First-principles data

Ti(NMe2)4 adsorbed on GaN(0001), with OH on three in four of the top Ga atoms and H2O on the rest, coverage 0.95 per nm², reacted: TiC8H25N4 (with H from the surface, on O)
functional: ωB97M-V//r²SCAN+rVV10
remark: not checked against measurements; the slab has an unscreened polarization field; the surface is metastable, as it has a lower form; other products may be lower
reactive adsorption energy from the gas (negative if exothermic): -1.28 eV

SiH2(NEt2)2 adsorbed on bare Pt(111), coverage 0.60 per nm², reacted: split into SiC8H20N2 (on Pt) and 2 × H (on Pt), 2 Si-H bonds opened
functional: vdW-DF2
remark: the same calculation in r2SCAN+rVV10 missed its lab check; other products may be lower
reactive adsorption energy from the gas (negative if exothermic): -2.60 eV

WF6 on the pristine TiO2-terminated (001) surface of tetragonal SrTiO3, coverage 0.83 per nm², reacted: split into WOF5 (with O from the surface, on Ti) and F (on Sr and Ti), 1 W-F bond opened
functional: r²SCAN+rVV10
remark: not checked against measurements; the real surface's reconstruction is left out; other products may be lower
reactive adsorption energy from the gas (negative if exothermic): -3.05 eV

hexafluoroacetylacetone (enol) adsorbed on Ge(100)-(2×1), with one OH and one H on each dimer, and every OH on the same side of the row, coverage 0.78 per nm², reacted: C5H3O3F6 (with OH from the surface, on Ge)
functional: r²SCAN+rVV10
remark: not checked against measurements; other products may be lower
reactive adsorption energy from the gas (negative if exothermic): -0.92 eV

CF2 adsorption complex on clean Re(0001), coverage 0.95 per nm², reacted: split into CF (on Re) and F (on Re), 1 C-F bond opened
functional: rev-vdW-DF2
remark: the same calculation in r2SCAN+rVV10 missed its lab check; other products may be lower
reactive adsorption energy from the gas (negative if exothermic): -3.86 eV

F2 adsorbed on Si0.5Ge0.5(100), with OH on each dimer's Si and H on its Ge, on alternate sides of the row, coverage 0.82 per nm², reacted: split into 2 × F (on Si), 1 F-F bond opened
functional: r²SCAN+rVV10 in VASP
remark: not checked against measurements; one random arrangement of the alloy
reactive adsorption energy from the gas (negative if exothermic): -8.16 eV

Si2Cl6/hydroxylated bixbyite In2O3(111), bridging OH density 3.4 nm⁻², coverage 0.56 per nm², reacted: split into SiCl2 (on O), SiOCl3 (with O from the surface, unbound) and Cl (on In), 1 Si-Si and 2 Si-Cl bonds opened and 1 Si-Cl bond formed
functional: r²SCAN+rVV10
remark: not checked against measurements; electrons probably enter the slab's conduction band, so it's sensitive to the cell and method; other products may be lower
reactive adsorption energy from the gas (negative if exothermic): -4.13 eV

adsorption of XeF2 on bare hexagonal La2O3(0001), coverage 0.83 per nm², reacted: split into Xe (on La) and 2 × F (on La), 2 Xe-F bonds opened
functional: rev-vdW-DF2//r²SCAN+rVV10
remark: not checked against measurements; other products may be lower
reactive adsorption energy from the gas (negative if exothermic): -3.92 eV

GaMe3/Ru(10-10) (bare surface), coverage 1.09 per nm², reacted: split into GaCH3 (on Ru) and 2 × CH3 (on Ru), 2 Ga-C bonds opened
functional: vdW-DF2
remark: the same calculation in r2SCAN+rVV10 missed its lab check; other products may be lower
reactive adsorption energy from the gas (negative if exothermic): -2.50 eV

SiH2Cl2 adsorbed on the clean m-ZrO2(001) surface, coverage 0.93 per nm², reacted: split into SiH2 (on O and Zr) and 2 × Cl (on Zr), 2 Si-Cl bonds opened
functional: RPBE-D3//r²SCAN+rVV10
remark: not checked against measurements; the surface is metastable, as it has a lower form; other products may be lower
reactive adsorption energy from the gas (negative if exothermic): -2.52 eV

NH2 adsorbed on α-cristobalite SiO2(101) with 4.9 Si-H per nm², coverage 0.61 per nm², reacted: its N on 1 Si, H came loose from the slab, and in the surface 1 Si-H bond opened
functional: rev-vdW-DF2//r²SCAN+rVV10
remark: not checked against measurements; other products may be lower
reactive adsorption energy from the gas (negative if exothermic): -0.82 eV

Cl2 on the bare (111) surface of bixbyite Y2O3, coverage 0.52 per nm², reacted: split into Cl (on O) and Cl (on Y), 1 Cl-Cl bond opened
functional: rev-vdW-DF2//r²SCAN+rVV10
remark: not checked against measurements; other products may be lower
reactive adsorption energy from the gas (negative if exothermic): -2.52 eV

WF6 adsorbed on amorphous Si3N4 with 4.3 F and 4.3 NH per nm², coverage 0.86 per nm², reacted: split into WF5 (on N) and F (on Si), 1 W-F bond opened
functional: rev-vdW-DF2//r²SCAN+rVV10
remark: not checked against measurements; one small patch, and a learned potential made the glass; the surface is metastable, as it has a lower form; other products may be lower
reactive adsorption energy from the gas (negative if exothermic): -0.83 eV

MoCl5 on wurtzite ZnO(0001) hydroxylated with 5.6 bridging OH per square nanometre, coverage 0.92 per nm², reacted: split into MoCl4 (on O and Zn) and Cl (on Zn), 1 Mo-Cl bond opened
functional: ωB97M-V//r²SCAN+rVV10
remark: not checked against measurements; the slab has an unscreened polarization field; other products may be lower
reactive adsorption energy from the gas (negative if exothermic): -5.51 eV

EtSH adsorbed on bare WC(0001), ending in W, coverage 1.14 per nm², reacted: split into C2H5S (on W) and H (on W), 1 S-H bond opened
functional: rev-vdW-DF2
remark: the same calculation in r2SCAN+rVV10 missed its lab check; other products may be lower
reactive adsorption energy from the gas (negative if exothermic): -3.61 eV

GeH4 adsorption on clean P4_2/mnm TiO2(110), coverage 0.87 per nm², reacted: split into GeH3 (on O) and H (on O), 1 Ge-H bond opened
functional: rev-vdW-DF2//r²SCAN+rVV10
remark: not checked against measurements; electrons probably enter the slab's conduction band, so it's sensitive to the cell and method; depends on the slab's thickness; other products may be lower
reactive adsorption energy from the gas (negative if exothermic): -0.74 eV

SiH2Cl2 adsorbed at the bare (110) facet of GaP, coverage 0.80 per nm², reacted: split into SiH2Cl (on P) and Cl (on Ga), 1 Si-Cl bond opened
functional: HSE06-D3//r²SCAN+rVV10
remark: the same calculation in r2SCAN+rVV10 missed its lab check; other products may be lower
reactive adsorption energy from the gas (negative if exothermic): -1.60 eV